Computed values

compound, space group, method, remark, E_form [eV atom⁻¹], experimental value
TaW6, "Fmmm, No. 69", PBE, -, 0.0, -
Ge2InGaTe5, "P3m1, No. 156", LDA, -, -0.1, -
Cd3P2 (tricadmium diphosphide), "Ia-3, No. 206", r2SCAN, -, -0.1, Cd3P2 (P42/nmc): formation enthalpy -27.4 kcal/mol (298 K)
Sr2TiNbO6, P4/mmm, PBEsol, -, -3.1, -
ZrTi4V2N7, "R3m, No. 160", r2SCAN, doubtful: it includes the strain energy of another functional's geometry, -1.7, -
Ba3Hf2SnO9, P4/mmm, LDA, doubtful: it includes the strain energy of another functional's geometry, -3.3, -
TiMoGeSi3, "Amm2, No. 38", PET-OMat-S (machine-learned potential), -, -0.4, -
ε-titanium(II) oxide, -, LDA, -, -3.0, TiO (phase not stated): formation enthalpy -518.7 kJ/mol (298 K)